DFT results

Compound & Space group & Functional & Remark & Result \\
\hline
Ag$_{8}$CuNi & Cmmm & r2SCAN-L & - & average DOS within approximately ±0.4 eV of the Fermi level 0.353 states/eV per atom \\
La2Zn2GeSn & Amm2 & r2SCAN meta-GGA & - & average DOS within approximately ±0.4 eV of the Fermi level 0.577 states/eV per atom \\
Ta$_{4}$WRu & P4/mmm & HSE06 hybrid DFT & - & average DOS within approximately ±0.4 eV of the Fermi level 0.413 states/eV per atom \\
NbSnSe2 & P-6m2 & DFT (PBEsol) & - & average DOS within approximately ±0.4 eV of the Fermi level 0.426 states/eV per atom; ω$_{max}$(Γ) of the simulation cell 326.5 1/cm \\
Ti$_{4}$CoCuAl$_{4}$ & Amm2 & vdW-DF3-opt2 & - & average DOS within approximately ±0.4 eV of the Fermi level 0.796 states/eV per atom; mixing energy relative to Ti$_{2}$CoAl$_{2}$ and Ti$_{2}$CuAl$_{2}$ in the I4mm structure 13.35 meV/atom \\
TiPdSi & P-6m2 & vdW-DF & - & average DOS within approximately ±0.4 eV of the Fermi level 0.668 states/eV per atom \\
TiIrSi & Pnma & mBEEF & - & average DOS within approximately ±0.4 eV of the Fermi level 0.608 states/eV per atom \\
Ba2Sr2Ag4SbAs3 & Cm & DFT (PBEsol) & doubtful: it relaxed to a cell whose proportions differ from the given one's by over 8% & average DOS within approximately ±0.4 eV of the Fermi level 0.118 states/eV per atom; mixing energy relative to BaSrAg$_{2}$Sb$_{2}$ and BaSrAg$_{2}$As$_{2}$ in the P-3m1 structure 8.567 meV/atom \\
LaHg$_{3}$Si & Fmm2 & TM & - & average DOS within approximately ±0.4 eV of the Fermi level 0.333 states/eV per atom \\
CdHgSnSiBi4 & I-4 & rSCAN & - & average DOS within approximately ±0.4 eV of the Fermi level 0.152 states/eV per atom \\
Sr$_{2}$Mg$_{3}$Ga & R-3m & rMS-RPBEl & - & average DOS within approximately ±0.4 eV of the Fermi level 0.676 states/eV per atom \\
BaLaZn$_{2}$Si$_{2}$ & C2/m & r2SCAN meta-GGA & - & average DOS within approximately ±0.4 eV of the Fermi level 0.470 states/eV per atom \\